Simulation summary

amorphous InGaZnO4, O atom (bonded to 2 In, 1 Ga and 1 Zn; 3.52 Å from the defect) at an O vacancy holding two H (charge +2; as one H on metal and a hydroxyl; the missing O was bonded to 2 Ga and 1 Zn; nearest metals Ga at 2.0 Å, Zn at 2.1 Å, Ga at 2.5 Å, Ga at 3.1 Å and In at 3.4 Å) | r2SCAN (remark: not checked against measurements; a learned potential made the glass; without the cell's charged background, about 0.2 eV higher per unit of positive charge; with the core hole its sign may differ) | initial-state contribution to the O 1s binding energy shift from the average over O atoms in the defect-free film -0.16 eV | initial-state O 1s core-level shift (CLS) from the same atom's binding energy in the pristine structure 0.17 eV
In-Ga-Zn oxide (amorphous, 3:1:2 metal atomic ratio), O atom (bonded to 4 In; 2.75 Å from the defect) at an O vacancy holding one H (charge -1; as H on metal; the missing O was bonded to 3 In and 1 Zn; nearest metals In at 1.7 Å, In at 2.1 Å, In at 2.5 Å, In at 2.7 Å and Zn at 3.7 Å) | r2SCAN (remark: not checked against measurements; a learned potential made the glass; it may ionize in a larger cell; metals trap two of the electrons, and in HSE06 such forms are almost never as stable as charge +1; without the cell's charged background, about 0.2 eV higher per unit of positive charge; with the core hole its sign may differ) | initial-state contribution to the O 1s binding energy shift from the average over O atoms in the defect-free film -0.26 eV | initial-state O 1s core-level shift (CLS) from the same atom's binding energy in the pristine structure -0.01 eV
amorphous In-Ga-Zn oxide (In:Ga:Zn = 4:1:1), O atom (bonded to 3 In and 1 Zn; 2.60 Å from the defect) at interstitial H (charge -1; as H on metal; nearest metals In at 1.8 Å, In at 2.1 Å, Zn at 2.2 Å, Zn at 2.8 Å and Ga at 3.0 Å) | r2SCAN (remark: not checked against measurements; a learned potential made the glass; the structure isn't a minimum in HSE06; usually not the lowest form at this charge; without the cell's charged background, about 0.2 eV higher per unit of positive charge; with the core hole its sign may differ) | initial-state contribution to the O 1s binding energy shift from the average over O atoms in the defect-free film 0.44 eV | initial-state O 1s core-level shift (CLS) from the same atom's binding energy in the pristine structure -0.22 eV
In-Ga-Zn oxide (amorphous, 3:1:1 metal atomic ratio), O atom (bonded to 3 In; 2.94 Å from the defect) at interstitial H (charge +1; as a hydroxyl; nearest metals In at 2.6 Å, In at 2.6 Å, In at 3.0 Å, Ga at 3.2 Å and In at 3.8 Å) | r2SCAN (remark: not checked against measurements; a learned potential made the glass; without the cell's charged background, about 0.2 eV higher per unit of positive charge; with the core hole its sign may differ) | initial-state contribution to the O 1s binding energy shift from the average over O atoms in the defect-free film -0.38 eV | initial-state O 1s core-level shift (CLS) from the same atom's binding energy in the pristine structure 0.06 eV
amorphous indium-gallium oxide (3:1 In:Ga), O atom (bonded to 2 In and 1 Ga; 3.44 Å from the defect) at an O vacancy (charge +2; the missing O was bonded to 4 In; nearest metals In at 2.0 Å, In at 2.2 Å, In at 2.3 Å, In at 3.0 Å and Ga at 3.2 Å) | r2SCAN (remark: not checked against measurements; a learned potential made the glass; without the cell's charged background, about 0.2 eV higher per unit of positive charge; with the core hole its sign may differ) | initial-state contribution to the O 1s binding energy shift from the average over O atoms in the defect-free film -0.15 eV | initial-state O 1s core-level shift (CLS) from the same atom's binding energy in the pristine structure 0.23 eV
In-Ga-Zn oxide (amorphous, 1:2:1 metal atomic ratio), O atom (bonded to 1 In, 1 Ga and 2 Zn; 3.14 Å from the defect) at interstitial H (charge -1; as a hydroxyl; nearest metals Ga at 2.5 Å, Ga at 2.6 Å, Ga at 2.6 Å, Ga at 2.6 Å and In at 2.6 Å) | r2SCAN (remark: not checked against measurements; a learned potential made the glass; metals trap two of the electrons, and in HSE06 such forms are almost never as stable as charge +1; without the cell's charged background, about 0.2 eV higher per unit of positive charge; with the core hole its sign may differ) | initial-state contribution to the O 1s binding energy shift from the average over O atoms in the defect-free film 0.09 eV | initial-state O 1s core-level shift (CLS) from the same atom's binding energy in the pristine structure -0.04 eV
In-Ga-Zn oxide (amorphous, 2:1:1 metal atomic ratio), O atom (bonded to 1 In, 1 Ga and 1 Zn; 3.05 Å from the defect) at an O vacancy (charge 0; the missing O was bonded to 1 In and 2 Ga; nearest metals Ga at 1.6 Å, Ga at 1.6 Å, In at 2.1 Å, Zn at 3.2 Å and In at 3.2 Å) | r2SCAN (remark: not checked against measurements; a learned potential made the glass; with the core hole its sign may differ) | initial-state contribution to the O 1s binding energy shift from the average over O atoms in the defect-free film -0.05 eV | initial-state O 1s core-level shift (CLS) from the same atom's binding energy in the pristine structure -0.18 eV
amorphous In-Ga-Zn oxide (In:Ga:Zn = 5:1:3), O atom (bonded to 3 In and 1 Zn; 2.51 Å from the defect) at interstitial H (charge -1; as a hydroxyl; nearest metals In at 2.4 Å, In at 2.6 Å, In at 2.6 Å, Ga at 2.7 Å and In at 3.0 Å) | r2SCAN (remark: not checked against measurements; a learned potential made the glass; the structure isn't a minimum in HSE06; it may ionize in a larger cell; metals trap two of the electrons, and in HSE06 such forms are almost never as stable as charge +1; without the cell's charged background, about 0.2 eV higher per unit of positive charge; with the core hole its sign may differ) | initial-state contribution to the O 1s binding energy shift from the average over O atoms in the defect-free film -0.11 eV | initial-state O 1s core-level shift (CLS) from the same atom's binding energy in the pristine structure -0.04 eV